| formula | space group | case | method | remark | ΔE_f [eV] |
|---|---|---|---|---|---|
| Ta2Nb6AsP7 | Pm, no. 6 | neutral niobium vacancy (V_Nb) (site 6 of 6), 32-atom simulation cell, with respect to the elemental phases | optB88-vdW | doubtful: it includes the strain energy of another functional's geometry | 4.02 |
| ordered Ga0.125Al0.875As | Amm2, no. 38 | neutral aluminum vacancy (V_Al) (site 2 of 4), 64-atom simulation cell, with respect to the elemental phases | DFT-PBEsol | doubtful | 4.15 |
| VFeCoGa | F-43m, no. 216 | neutral cobalt vacancy (Vac_Co), 32-atom simulation cell, with respect to the elemental phases | DFT-PBEsol | - | 0.76 |
| Mo4SSe5Te2 | P1, no. 1 | neutral selenium vacancy (V_Se) (site 5 of 5), 24-atom simulation cell, with respect to the elemental phases | DFT-HSE06 | doubtful: it includes the strain energy of another functional's geometry | 3.24 |